Calculations on triclinic U$_{3}$PbO$_{8}$ (P$\bar{1}$) with r2SCAN+U yield a calculated E$_{gap}$ of 0.9 eV.
Calculations on monoclinic Ir$_{3}$CoBa$_{2}$O$_{12}$ (C2/m) with r2SCAN+U yield a density of states at the Fermi level of 0.45 per eV per atom.
With HSE06 hybrid DFT, we obtain for imiterite (Ag2HgS2) (P21/c) a calculated E$_{gap}$ of 1.5 eV.
With r2SCAN meta-GGA, we obtain for rhombohedral ScSr$_{2}$TeO$_{6}$ (R$\bar{3}$) an interband contribution to ε$_{2}$ at 0.5 eV of 0.00, an interband contribution to ε$_{2}$ at 0.75 eV of 0.00, an interband contribution to ε$_{2}$ at 1 eV of 0.00, an interband contribution to ε$_{2}$ at 1.25 eV of 0.00, an interband contribution to ε$_{2}$ at 1.5 eV of 0.00 and an interband contribution to ε$_{2}$ at 2 eV of 0.00.
Calculations on trigonal PuTlLiCl$_{6}$ (P$\bar{3}$1c) with r2SCAN+U yield an E_above_hull of 12 meV per atom and a ρ$_{calc}$ of 4.03 g cm⁻³.
Calculations on monoclinic Na$_{2}$RbCsI$_{4}$ (P2/m) with r2SCAN shifted to the HSE06 gap + spin-orbit coupling yield a b-axis refractive index at 589 nm of 1.82, a refractive index at 589 nm for light polarized along a of 1.82 and a refractive index at 589 nm normal to the ab plane of 1.84.
Calculations on monoclinic MoBiO$_{4}$Cl (C2/m) with r2SCAN shifted to the HSE06 gap yield a b-axis refractive index at 589 nm of 2.09, a refractive index at 589 nm at 4° to the c axis of 2.16 and a refractive index at 589 nm nearly normal to the bc plane of 2.24.
With r2SCAN meta-GGA, we obtain for hexagonal PbCuGd (P6$_{3}$/mmc) an unscreened plasma frequency of 2.22 eV, an rms Fermi velocity ⟨v_F²⟩^(1/2) of 4.59 ×10⁵ m/s, a λ × ρ$_{0}$ of 51.8 ×10⁻¹⁶ Ω m², a plasma frequency along the direction where it is lowest of 1.72 eV, a plasma frequency along the direction where it is highest of 2.43 eV and a resistivity–mean free path product along the best axis of 45.7 ×10⁻¹⁶ Ω m².
Calculations on LiMnSb (P4/nmm) with r2SCAN meta-GGA yield an in-plane (ab) hole effective mass of 0.56 m_e and a c-axis hole mass m$_{h}$,c of 3.2 m_e.
Calculations on rhombohedral Ga$_{2}$Co$_{15}$Pr$_{2}$ (R$\bar{3}$m) with r2SCAN meta-GGA (remark: 4f levels left out) yield a calculated E$_{gap}$ of 0.0 eV.
With r2SCAN meta-GGA, we obtain for tetragonal AlGa$_{3}$Pd$_{4}$Ca$_{2}$ (P$\bar{4}$m2) a d$_{NN}$(Pd–Ga) of 2.52 Å, a d$_{NN}$(Pd–Al) of 2.55 Å and a d$_{NN}$(Ca–Pd) of 3.17 Å.
Calculations on Mg5Au2 (Ibam) with r2SCAN meta-GGA (remark: metallic, and in good metals electrons carry most of the heat) yield a bulk-to-shear modulus ratio of 2.73, a longitudinal speed of sound of 3.95 km s⁻¹, a shear sound velocity of 1.96 km s⁻¹, a mean sound velocity v$_{m}$ of 2.20 km s⁻¹, a Debye temperature θ$_{D}$ of 243 K and a glass limit of κ$_{lat}$ of 0.61 W/(m·K).
Calculations on triclinic C$_{12}$H$_{18}$N$_{4}$NiO$_{3}$ (P$\bar{1}$) with r2SCAN+rVV10 yield a density of states effective mass for electrons of 6.1 m_e, an effective conduction band density of states (300 K) of 3.8e+20 cm^-3, an energy separation to the next conduction band of 0.15 eV, a m$_{dh}$* of 23 m_e, an effective density of states for holes at T = 300 K of 2.7e+21 cm^-3 and an energy offset between the first and second valence bands of 0.01 eV.
With r2SCAN meta-GGA, we obtain for orthorhombic Zn$_{2}$CuPd$_{6}$ (Fmmm) an interband contribution to ε$_{2}$ at 3 eV of 9.5 and an interband contribution to ε$_{2}$ at 5 eV of 5.8.
Calculations on VCuGe2 (P4/nmm) with r2SCAN meta-GGA yield a magnitude of the Cu quadrupole coupling constant of 11.6 MHz and a maximum copper nuclear quadrupole resonance (NQR) frequency of 5.81 MHz.
With r2SCAN+U, we obtain for monoclinic NpMnBaO$_{5}$ (C2/c) a magnitude of the Mn quadrupole coupling constant of 19.5 MHz and a maximum manganese nuclear quadrupole resonance (NQR) frequency of 5.80 MHz.
Calculations on monoclinic Ga$_{2}$CuSe$_{3}$Cl (Cm) with r2SCAN+rVV10 yield an occupied Se 4p band centre relative to the VBM of -3.77 eV, a Cl 3p PDOS per atom integrated over occupied states of 5.4 and an occupied Cl 3p band centre relative to the VBM of -4.57 eV.
Calculations on monoclinic Al$_{3}$Zn$_{2}$Y (C2/m) with r2SCAN meta-GGA yield an unscreened plasma frequency of 4.50 eV, an rms Fermi velocity ⟨v_F²⟩^(1/2) of 6.32 ×10⁵ m/s, a λ × ρ$_{0}$ of 16.9 ×10⁻¹⁶ Ω m², a plasma frequency along the direction where it is lowest of 3.43 eV, a plasma frequency along the direction where it is highest of 5.05 eV and a resistivity–mean free path product along the best axis of 13.9 ×10⁻¹⁶ Ω m².
Calculations on orthorhombic ZnRh$_{3}$Sr$_{4}$ (Pmm2) with r2SCAN meta-GGA yield a mean Bader basin volume V$_{Bader}$ of Sr of 22.3 Å^3, a mean Bader basin volume V$_{Bader}$ of Rh of 34.7 Å^3 and a mean Bader basin volume V$_{Bader}$ of Zn of 29.9 Å^3.
With r2SCAN meta-GGA, we obtain for monoclinic IrP$_{2}$ (P2$_{1}$/c) an E_above_hull of 0.0 meV per atom, a cohesive energy of the solid of 5.46 eV/atom, a ρ$_{calc}$ of 9.22 g cm⁻³ and a formation energy per atom including spin-orbit coupling of -0.820 eV/atom. Experiment gives it a density of 9.325 g/cm³ (x-ray).
Calculations on monoclinic PuSc$_{2}$K$_{3}$S$_{6}$ (C2/m) with r2SCAN meta-GGA yield an E_above_hull of 12 meV per atom, a cohesive energy of the solid of 4.64 eV/atom and a ρ$_{calc}$ of 3.64 g cm⁻³.
Calculations on orthorhombic AlIrCa (Pbcm) with r2SCAN meta-GGA yield a mean Bader effective charge Q$_{B}$ of Ca of 1.35 e, a mean Bader effective charge Q$_{B}$ of Ir of -3.04 e and a mean Bader effective charge Q$_{B}$ of Al of 1.69 e.
Calculations on monoclinic RbSiAsS$_{4}$ (P2$_{1}$/m) with r2SCAN+rVV10 yield a hole mass m$_{h}$ at 10 degrees from [10$\bar{1}$] of 2.4 m_e, a b-axis hole effective mass of 2.5 m_e and a hole mass m$_{h}$ at 11 degrees from [101] of 2.7 m_e.
Calculations on orthorhombic Pd$_{4}$Sc$_{2}$LuSi$_{4}$ (Immm) with r2SCAN meta-GGA yield an interband ε$_{2}$ averaged over 800–2500 nm of 18.